Calculated properties

Within r2SCAN+rVV10, C16H13Cl2FN2OS in P-1 is found to have an electrons per atom (filled shells, C 2p) of 2.7, a band centre from the valence band top (filled shells, C 2p) of -5.28 eV, an electrons per atom (filled shells, H 1s) of 0.7, a band centre from the valence band top (filled shells, H 1s) of -5.56 eV, an electrons per atom (filled shells, O 2p) of 4.6 and a band centre from the valence band top (filled shells, O 2p) of -3.19 eV.

GaPt2LaSi in P4/nmm was studied in r2SCAN meta-GGA, where its electrons per atom (filled shells, La 5d) equals 2.1, its band centre from the Fermi level (filled shells, La 5d) equals -2.86 eV, its electrons per atom (filled shells, La 4f) equals 0.2, its band centre from the Fermi level (filled shells, La 4f) equals -2.25 eV, its electrons per atom (filled shells, Pt 5d) equals 8.9 and its band centre from the Fermi level (filled shells, Pt 5d) equals -3.90 eV.

Within r2SCAN meta-GGA, ZrHf2Mg in P4mm is found to have an electrons per atom (filled shells, Hf 5d) of 3.1, a band centre from the Fermi level (filled shells, Hf 5d) of -1.57 eV, an electrons per atom (filled shells, Zr 4d) of 3.3 and a band centre from the Fermi level (filled shells, Zr 4d) of -1.29 eV.

LuCuS2 in P3m1 was studied in r2SCAN meta-GGA, where its electrons per atom (filled shells, Lu 5d) equals 2.0, its electrons per atom (filled shells, Lu 4f) equals 14, its band centre from the valence band top (filled shells, Lu 4f) equals -4.81 eV, its electrons per atom (filled shells, Cu 3d) equals 9.7, its band centre from the valence band top (filled shells, Cu 3d) equals -2.05 eV and its electrons per atom (filled shells, S 3p) equals 4.8.

Within r2SCAN meta-GGA, Sc2Y2C3 in C2/m is found to have an electrons per atom (filled shells, Y 4d) of 1.8, an electrons per atom (filled shells, Sc 3d) of 1.6, an electrons per atom (filled shells, C 2p) of 3.5 and a band centre from the Fermi level (filled shells, C 2p) of -1.43 eV.

Within r2SCAN+rVV10, BaTi4Te8 in R-3m is found to have an electrons per atom (filled shells, Te 5p) of 4.6 and a band centre from the Fermi level (filled shells, Te 5p) of -2.95 eV.

Ga2Ti2Sc in P4/mbm was studied in r2SCAN meta-GGA, where its electrons per atom (filled shells, Ga 4p) equals 2.6 and its band centre from the Fermi level (filled shells, Ga 4p) equals -2.43 eV.

Within r2SCAN meta-GGA, PtRuAs6 in C2/m is found to have an electrons per atom (filled shells, As 4p) of 3.3 and a band centre from the Fermi level (filled shells, As 4p) of -4.16 eV.